First-principles data

- Ca₅PtSi₂ [I4/mcm]: PBEsol volume 24 Å³/atom
- melilite Sr₂FeSi₂O₇: r²SCAN+U shear modulus 34 GPa, Young's modulus 92 GPa